Calculated properties

* Zr₃Nb₄Zn intermetallic (P4/mmm): DFT-PBEsol logarithmically averaged phonon energy ħω_log 14.7 meV, London penetration depth λL in the clean limit 57 nm, superconducting coherence length in the clean limit 30 nm, superconducting gap variation over the Fermi surface 39 %, twice the first moment of the Eliashberg function α²F(ω) 266 meV²
* Sr₂PtGa intermetallic (R3m): DFT-PBEsol logarithmically averaged phonon energy ħω_log 8.2 meV, London penetration depth λL in the clean limit 57 nm, superconducting coherence length in the clean limit 4906 nm, twice the first moment of the Eliashberg function α²F(ω) 48 meV²
* BaMg intermetallic (Pm-3m): DFT-PBEsol logarithmically averaged phonon energy ħω_log 8.8 meV, twice the first moment of the Eliashberg function α²F(ω) 48 meV²
* ScCuSi (scandium copper silicide) (P6₃mc): DFT-PBEsol logarithmically averaged phonon energy ħω_log 25.3 meV, twice the first moment of the Eliashberg function α²F(ω) 64 meV²
* CaC (calcium monocarbide) (C2/m): DFT-PBEsol logarithmically averaged phonon energy ħω_log 23.7 meV, London penetration depth λL in the clean limit 69 nm, superconducting coherence length in the clean limit 3429 nm, twice the first moment of the Eliashberg function α²F(ω) 594 meV², clean-limit depairing current density 1 MA/cm²
* NiAs-type titanium monoantimonide: DFT-PBEsol logarithmically averaged phonon energy ħω_log 13.6 meV, twice the first moment of the Eliashberg function α²F(ω) 123 meV²
* SrRh₃Ga₂ intermetallic (P6/mmm): DFT-PBEsol logarithmically averaged phonon energy ħω_log 10.4 meV, London penetration depth λL in the clean limit 49 nm, superconducting coherence length in the clean limit 188 nm, superconducting gap variation over the Fermi surface 164 %, twice the first moment of the Eliashberg function α²F(ω) 106 meV²
* LiCaAl4 (R-3m): DFT-PBEsol logarithmically averaged phonon energy ħω_log 21.5 meV, London penetration depth λL in the clean limit 46 nm, superconducting coherence length in the clean limit 263 nm, superconducting gap variation over the Fermi surface 24 %, twice the first moment of the Eliashberg function α²F(ω) 319 meV²
* KBaHg₂ intermetallic (Fm-3m): DFT-PBEsol logarithmically averaged phonon energy ħω_log 4.3 meV, London penetration depth λL in the clean limit 60 nm, superconducting coherence length in the clean limit 176 nm, superconducting gap variation over the Fermi surface 28 %, twice the first moment of the Eliashberg function α²F(ω) 29 meV²
* Rh₂BH (P6₃/mmc): DFT-PBEsol logarithmically averaged phonon energy ħω_log 20.9 meV, London penetration depth λL in the clean limit 42 nm, superconducting coherence length in the clean limit 914 nm, superconducting gap variation over the Fermi surface 156 %, twice the first moment of the Eliashberg function α²F(ω) 533 meV²
* LiAl₃ intermetallic (I4/mmm): DFT-r2SCAN logarithmically averaged phonon energy ħω_log 24.5 meV, defect-free London length λL with the r2SCAN functional 30 nm, r2SCAN superconducting coherence length in the clean limit 557 nm, spread of SC gap Δ(k) over the FS, r2SCAN 39 %, λep⟨(ħω)²⟩ with the r²SCAN functional 401 meV²
* LuAu₃ intermetallic (I4/mmm): DFT-PBEsol logarithmically averaged phonon energy ħω_log 7.5 meV, twice the first moment of the Eliashberg function α²F(ω) 29 meV²